DFT results

MnMg₃Te₄ in P4̄m2
functional: r²SCAN+rVV10
rms displacement along one axis at 298 K (Mg): 0.147 Å
rms displacement along one axis at 298 K (Mn): 0.145 Å
rms displacement along one axis at 298 K (Te): 0.136 Å

PdIrV₂ in Pmmn
functional: r²SCAN
quadrupole coupling size (Ir): 61.6 MHz
highest NQR line (Ir): 33.0 MHz

omeiite (OsAs₂), recoil-free γ-ray resonance absorption by osmium-189
functional: r²SCAN
quadrupole coupling (Os): 26.32 mm/s
field gradient Vzz (Os): 37.0 ×10²¹ V/m²
field gradient's asymmetry (Os): 0.56

InCuSe₂ in P3m1
functional: r²SCAN+rVV10
rms displacement along one axis at 0 K (Cu): 0.056 Å
rms displacement along one axis at 0 K (In): 0.043 Å
rms displacement along one axis at 0 K (Se): 0.045 Å

Au₂PtSc₅ in Pbam
functional: r²SCAN
field gradient Vzz (Pt): 37.1 ×10²¹ V/m²
field gradient's asymmetry (Pt): 0.42
field gradient Vzz (Au): -31.9 ×10²¹ V/m²
field gradient's asymmetry (Au): 0.74
quadrupole coupling size (Au): 422 MHz
highest NQR line (Au): 229 MHz

SrCaPtZn in Amm2
functional: r²SCAN
field gradient Vzz (Pt): -14.6 ×10²¹ V/m²
field gradient's asymmetry (Pt): 0.59

InAs, As-on-In antisite defect
functional: HSE
remark: further charges may be stable
transition level above valence band (+2/+1): 0.31 eV
transition level below conduction band (+2/+1): 0.12 eV

ScZr2Fe in Immm
functional: r²SCAN with spin–orbit coupling
orbital moments (spins along c, Zr): -0.011 μB
orbital moments (spins along c, Fe): 0.033 μB
orbital moments (spins along b, Zr): -0.007 μB